When La₂Cu₃AlGe₄ (P4̄m2) is calculated with r2SCAN, the average Bader volume of La is 21.7 Å^3, the average Bader volume of Cu is 15.0 Å^3, the average Bader volume of Al is 9.3 Å^3 and the average Bader volume of Ge is 22.1 Å^3.
We ran r2SCAN on Pb(IO₃)₂ (P2₁/c) and found that its average Bader volume of Pb is 21.5 Å^3, its average Bader volume of I is 16.8 Å^3 and its average Bader volume of O is 15.4 Å^3.
We ran r2SCAN on ScPdZn₁₁ (C2/m) and found that its average Bader volume of Sc is 12.7 Å^3, its average Bader volume of Pd is 18.2 Å^3 and its average Bader volume of Zn is 14.7 Å^3.
We ran r2SCAN on Fe6ZnInN2 (R-3m) and found that its average Bader volume of Fe is 11.2 Å^3, its average Bader volume of Zn is 14.2 Å^3, its average Bader volume of In is 17.1 Å^3 and its average Bader volume of N is 8.8 Å^3.
When Sc2FeNiGa4 (Amm2) is calculated with r2SCAN, the average Bader volume of Sc is 11.4 Å^3, the average Bader volume of Fe is 15.7 Å^3, the average Bader volume of Ni is 15.8 Å^3 and the average Bader volume of Ga is 17.8 Å^3.
We ran r2SCAN on Sc₂TaRh₅B₂ (P4/mbm) and found that its average Bader volume of Sc is 9.8 Å^3, its average Bader volume of Ta is 13.4 Å^3, its average Bader volume of Rh is 17.5 Å^3 and its average Bader volume of B is 8.1 Å^3.
When Y₃RhGa₃ (C2/m) is calculated with r2SCAN, the average Bader volume of Y is 17.2 Å^3, the average Bader volume of Rh is 24.8 Å^3 and the average Bader volume of Ga is 25.7 Å^3.
When C₈H₇ClO₂S (P2₁/c) is calculated with r²SCAN+rVV10, the average Bader volume of C is 9.7 Å^3, the average Bader volume of H is 5.2 Å^3, the average Bader volume of O is 16.2 Å^3, the average Bader volume of S is 25.0 Å^3 and the average Bader volume of Cl is 29.2 Å^3.
We ran r2SCAN on Cu3Au-type Mn₃Rh and found that its average Bader volume of Mn is 12.3 Å^3 and its average Bader volume of Rh is 19.1 Å^3.
When Zr₄PdAs (P4/mcc) is calculated with r2SCAN, the average Bader volume of Zr is 18.8 Å^3, the average Bader volume of Pd is 22.8 Å^3 and the average Bader volume of As is 22.2 Å^3.
We ran r²SCAN+rVV10 on Fr4HgSb2 (R-3m) and found that its average Bader volume of Fr is 51.2 Å^3, its average Bader volume of Hg is 39.4 Å^3 and its average Bader volume of Sb is 61.7 Å^3.
When Ca2Au5Al2 (P4/mmm) is calculated with r2SCAN, the average Bader volume of Ca is 13.4 Å^3, the average Bader volume of Au is 26.6 Å^3 and the average Bader volume of Al is 11.5 Å^3.